Ru2Co3Ni2 (Cm), (010) surface, 3.6 Å film by r2SCAN → magnetization M 1.68 μ_B/atom
(100)-oriented tetragonal RbK₂OsO₄ surface (I-4m2, #119), slab thickness = 15.8 Å by r2SCAN+rVV10 → magnetization M 0.12 μ_B/atom
(110)-oriented cubic MnRu₂Sn surface (Fm-3m, #225), slab thickness = 8.7 Å by r2SCAN+rVV10 (remark: not the ground state) → magnetization M 0.77 μ_B/atom
YRuCo2Ga4 (R-3m), (10-10) surface, 4.7 Å film by HSE06 → magnetization M 0.40 μ_B/atom
EuIn₄, thin film exposing the (110) face, thickness of about 9 Å, with substitution of the outermost In by Tl by HSE06 → magnetization M 1.42 μ_B/atom
Fe2Co3Pt5 (P4/mmm) by r2SCAN → magnetization M 1.44 μ_B/atom
Zr2VSi2 (P4/mbm), (100) surface, 13.3 Å film by SOGGA → magnetization M 0.23 μ_B/atom
Fe6MnCo2 (R-3) by PBEsol → magnetization M 2.12 μ_B/atom
monoclinic Hf₄VS₈Se₂ (Cm, #8), atomically thin sheet, 1L nanosheet by HSE06+D3(BJ) → magnetization M 0.07 μ_B/atom
Mg2VI6 (C2/m), sheet, 1 layer by EV93 → magnetization M 0.33 μ_B/atom
FeCo4Ni3 (R3m) by GAM → magnetization M 1.48 μ_B/atom
tetragonal PdFe₂CoNi (P4mm, #99) by PBEsol → magnetization M 1.64 μ_B/atom
CoPt3Ni2 (C2/m), (100) surface, 19.4 Å film by LDA → magnetization M 0.69 μ_B/atom
(010)-oriented orthorhombic RuIrCo₃ surface (Imm2, #44), slab thickness = 3.5 Å by r2SCAN → magnetization M 1.38 μ_B/atom
tetragonal MoCr₃Rh₄ (I4/mmm, #139) by PBEsol+SOC (remark: not the ground state) → magnetization M 0.07 μ_B/atom
(11-20)-oriented rhombohedral RhCo₃Pt surface (R3m, #160), slab thickness = 7.8 Å by r2SCAN → magnetization M 1.44 μ_B/atom